Computed values

Pd (palladium), (111) facet, 11.4 Å film; PBE; average nearest-neighbour interatomic distance: 2.785 Å; film thickness (nucleus to nucleus): 9.106 Å; shortest interatomic distance: 2.781 Å
hexagonal rhenium diboride(10-10), 7.6 Å film; PBE; average nearest-neighbour interatomic distance: 1.908 Å; film thickness (nucleus to nucleus): 5.581 Å; shortest interatomic distance: 1.725 Å
tetragonal Sr<sub>4</sub>BiSb(100) (I4mm), 10.0 Å film; PBEsol; average nearest-neighbour interatomic distance: 3.321 Å; film thickness (nucleus to nucleus): 8.864 Å; shortest interatomic distance: 3.149 Å
rhombohedral Be<sub>3</sub>HgS<sub>2</sub>Se<sub>2</sub>(11-20) (R3m), 5.5 Å film; PBEsol; average nearest-neighbour interatomic distance: 2.156 Å; film thickness (nucleus to nucleus): 4.821 Å; shortest interatomic distance: 2.022 Å